Computed values

When the reaction Cl(g) → Cl(surface) on Cl-covered Rh(111) at a coverage of 12.1 Cl atoms/nm², starting from the clean surface (surface unit cell of 0.75 nm²) is calculated with RPBE//r2SCAN+rVV10 (remark: r2SCAN+rVV10 missed its lab check; a rebuilt layer, which a real surface needn't reach; r2SCAN+rVV10's magnetism here may be an artefact), the mean energy of reaction for building up this coverage from zero is -2.24 eV.
When the reaction HCl(g) → HCl(surface, split or whole) on hydroxylated α-Al2O3(1-102), with 4.1 terminal OH and 4.1 bridging OH per nm², after adsorbing 6.6 HCl per nm² (surface unit cell of 1.22 nm²) is calculated with HSE06//r2SCAN+rVV10 (remark: not checked against measurements; a rebuilt layer, which a real surface needn't reach; the starting surface has a lower form), the mean energy of reaction for building up this coverage from zero is -1.13 eV and the ΔE_r averaged over the coverage interval starting at 4.9 nm⁻² and ending at this coverage is -0.18 eV.